DFT results

At the r2SCAN meta-GGA level, the CdMgTe5Zn3(010) surface (Cm) (d_slab = 4.4 Å) shows a surface energy of 0.26 J/m2. At the r2SCAN meta-GGA level, the N2ScY(010) surface (C2/m) (d_slab = 9.9 Å) shows a surface energy of 2.36 J/m2. According to vdW-DF-C09, the CaCoH6Li(110) surface (F-43m) (d_slab = 9.4 Å) has a surface energy of 0.84 J/m2. According to rev-vdW-DF2, the (10-10) surface of HfPdAs (P-62m) (23.0 Å film) (remark: doubtful: it includes the strain energy of another functional's geometry) has a surface energy of 1.72 J/m2.